With r2SCAN, we obtain for monoclinic Ga1 Ir1 Sr1 (C2/m) a main component Vzz of the EFG tensor at Ir of -2.61 ×10²¹ V/m² and an EFG asymmetry (Ir) of 0.31.